Sc3Mg4Au4 (Immm, #71) by r²SCAN → 44 component of the elastic stiffness tensor in Voigt notation 31.7 GPa, 55 component of the elastic stiffness tensor in Voigt notation 33.3 GPa, 66 component of the elastic stiffness tensor in Voigt notation 39.6 GPa
Rb4SnBr6 (R-3c, #167) by r²SCAN+rVV10 → heat of formation -1.69 eV per atom
Zr3Mn2 (C2/c, #15) by r²SCAN → volumetric mass density 6.41 g/cm^3
MnPd2F8 (C2/c, #15) by r²SCAN+U shifted to the HSE06 gap → long-wavelength refractive index 2.08, ε_∞ 4.32, real refractive index (589 nm) 2.52, birefringence in the long-wavelength limit 0.274, birefringence (λ = 589 nm) 0.660, direct absorption edge (α = 1 μm⁻¹) 2.25 eV
Na2Cd2IrO6 (C2/m) by r²SCAN → energy above the ground-state hull 47 meV atom⁻¹, cohesion energy 3.81 eV per atom, volumetric mass density 6.26 g/cm^3, SOC-corrected formation energy -1.233 eV per atom
ZrTi2Ni4Sb4 (I-42m, #121) by r²SCAN → heat of formation -0.65 eV per atom
Sc9C2Bi3 (P-3m1, #164) by r²SCAN → net spin moment 0.00 μB per atom
C10H9Mo2N3O8 (P-1, #2) by HSE06 → calculated band gap E_g 3.51 eV
Ba4Au2In (Cmmm) by r²SCAN → electronic DOS at the Fermi energy 0.89 per eV per atom
Ca2Cu7Ga3 (P2/m, #10) by r²SCAN → reflectivity at 450 nm 52 %, reflectivity at 550 nm 61 %, reflectivity at 633 nm 75 %, reflectivity at 650 nm 77 %
ScRh4Zn8 (I4/mmm, #139) by r²SCAN (remark: metallic, and in good metals electrons carry most of the heat) → ratio of bulk to shear moduli (K/G) 2.24, v_l 4.99 km s⁻¹, transverse sound velocity 2.64 km s⁻¹, average sound velocity 2.95 km s⁻¹, Debye characteristic temperature 356 K, theoretical minimum κ_L 0.94 W/m-K
ScMgIr (P-62m, #189) by r²SCAN → L* (CIELAB colour) 79, CIELAB a* 1, CIELAB b* 0.00, chroma C* 1
Zr4GeTe5 (C2/m, #12) by r²SCAN+rVV10 → L* (CIELAB colour) 68, CIELAB a* -1, CIELAB b* 7, chroma C* 7
Zr5Fe4Co (P4/mmm, #123) by r²SCAN → 11 component of the elastic stiffness tensor in Voigt notation 251 GPa, 12 component of the elastic stiffness tensor in Voigt notation 72.6 GPa, 13 component of the elastic stiffness tensor in Voigt notation 73.5 GPa, 33 component of the elastic stiffness tensor in Voigt notation 249 GPa, 44 component of the elastic stiffness tensor in Voigt notation 41.9 GPa, 66 component of the elastic stiffness tensor in Voigt notation 43.0 GPa
MgZr2N3 (Pnma, #62) by r²SCAN → main component V_zz of the EFG tensor at Mg 0.23 ×10²¹ V/m², Mg-site field-gradient asymmetry parameter 0.94, magnitude of the Mg quadrupole coupling constant 1.13 MHz, Mg NQR frequency ν_NQR (highest line) 0.301 MHz
Pu5Pb4 (P6_3/mcm, #193) by r²SCAN → per-atom electron population of the occupied Pu(6d) states 2.2, centre of gravity of the occupied Pu 6d states with respect to the Fermi energy -2.44 eV, per-atom electron population of the occupied Pu(5f) states 5.4, centre of gravity of the occupied Pu 5f states with respect to the Fermi energy -1.08 eV, per-atom electron population of the occupied Pb(6s) states 1.3, centre of gravity of the occupied Pb 6s states with respect to the Fermi energy -8.63 eV
Eu(NH3)2(BH4)2 (Pbcn, #60) by r²SCAN+rVV10 → energy above the ground-state hull 0.0 meV atom⁻¹, cohesion energy 3.44 eV per atom, volumetric mass density 2.15 g/cm^3
Hf6TaSn (Pm-3, #200) by r²SCAN → average Hf Bader charge 0.51 e, average Ta Bader charge -1.38 e, average Sn Bader charge -1.67 e
Zr5SnP2 (I4/mcm, #140) by r²SCAN → nearest-neighbour bond length d(Zr–P) 2.65 Å, nearest-neighbour bond length d(Zr–Sn) 3.01 Å
scheelite-type NH4TcO4 by r²SCAN+rVV10 → per-atom electron population of the occupied O(2p) states 4.7, occupied O 2p band center relative to the valence band maximum -1.56 eV
double perovskite La2CoFeO6 (R-3, #148) by r²SCAN+U → electron band mass 1.30 m₀
C8H12CdN6S4 (P2_1/c, #14) by r²SCAN+rVV10 shifted to the HSE06 gap → direct absorption edge (α = 1 μm⁻¹) 4.93 eV, calculated absorption onset relative to the band gap 0.07 eV, direct absorption edge (α = 10 μm⁻¹) 5.50 eV, 589 nm absorption coefficient due to k-conserving transitions 0.00 per μm, theoretical maximum power conversion efficiency of a 0.5 μm thick solar cell from direct absorption 0.0 %
K2Th2PuTe6 (C2/m) by r²SCAN+rVV10 → per-atom electron population of the occupied Pu(5f) states 5.7, centre of gravity of the occupied Pu 5f states with respect to the Fermi energy -0.59 eV, per-atom electron population of the occupied Te(5s) states 1.7, centre of gravity of the occupied Te 5s states with respect to the Fermi energy -11.59 eV, per-atom electron population of the occupied Te(5p) states 4.6, centre of gravity of the occupied Te 5p states with respect to the Fermi energy -3.20 eV
Ca2AgIn5 (I4/mmm, #139) by r²SCAN → heat of formation -0.36 eV per atom
Y4CTe2S (P2/m, #10) by HSE06 → calculated band gap E_g 0.00 eV
Pu2C2I (C2/c) by r²SCAN → V/N 21.1 Å³ per atom
KCr4O8 (I4/m) by r²SCAN+U → elastic shear modulus 53.7 GPa, Young's modulus 145 GPa, Poisson's ratio σ 0.35, volumetric mass density 4.43 g/cm^3, bulk modulus of elasticity 155 GPa, universal anisotropy factor A_U 3.8
Ba2CuSi3 (Fmmm, #69) by r²SCAN → V/N 25.3 Å³ per atom
Sr5Fe4WO15 (C2/m, #12) by HSE06 → calculated band gap E_g 0.62 eV
Sc6Ir7Ga16 (Fm-3m, #225) by r²SCAN → Sc 3d PDOS at E_F (states/eV/Sc atom) 0.95, Ir 5d PDOS at E_F (states/eV/Ir atom) 0.42, Ga 4s PDOS at E_F (states/eV/Ga atom) 0.063, Ga 4p PDOS at E_F (states/eV/Ga atom) 0.29
Co7NiSi16 (Fm-3m, #225) by r²SCAN → reflectivity at 450 nm 37 %, reflectivity at 550 nm 27 %, reflectivity at 633 nm 22 %, reflectivity at 650 nm 23 %
Mg8IrBi2 (C2/m, #12), Mössbauer hyperfine parameters of 193Ir by r²SCAN → chemical isomer shift of Ir relative to iridium metal 0.77 mm/s